HfRh4Zn2Si (space group P4/mmm), Ga_Si defect, 1 in 4 by r2SCAN+D3(BJ) -> substitution energy 0.1 eV
Nb4W3 (space group R-3m), (0001) slab, 6.5 Å film by MACE-MPA-0 (machine-learned potential) -> surface energy 3.3 J/m²
Zn3Ga2Ge3N8 (space group Cmm2), In substituting for Ge (site 2 of 2), 1 in 6 by r2SCAN+SOC -> density of states within about 0.4 eV of the Fermi level 0.131 states/eV per atom
Sr2GaNbO6 (space group I4/m), (100) slab, 11.1 Å film by N12 -> ionization potential 5.7 eV